- monoclinic ZrO2 (P21/c), oxygen-site sulfur (S_O), S = 1/2 center of charge -1 and roughly C1 symmetry, on the O site coordinated by 3 Zr at 2.09 Å on average: HSE06 hybrid DFT net spin on all the O atoms 0.28 electrons, net spin on all the S atoms 0.01 electrons, net spin on all the Zr atoms 0.71 electrons
- rutile TiO2 (P42/mnm), titanium-site vanadium, charge state 0, total spin 1/2, approximate point group C2v: DD-PBE0 on HSE06 geometries (remark: its structure isn't quite that of the measured centre) net spin on all the O atoms -0.01 electrons, net spin on all the Ti atoms 0.06 electrons, net spin on all the V atoms 0.95 electrons
- tetragonal SrTiO3, titanium-site platinum (Pt_Ti), defect charge +1, electron spin 1/2, point symmetry ~C1: PBEsol on HSE06 geometries (remark: some of the distortion may be the host's own) net spin on all the O atoms 0.64 electrons, net spin on all the Pt atoms 0.36 electrons, net spin on all the Sr atoms 0.01 electrons, net spin on all the Ti atoms -0.01 electrons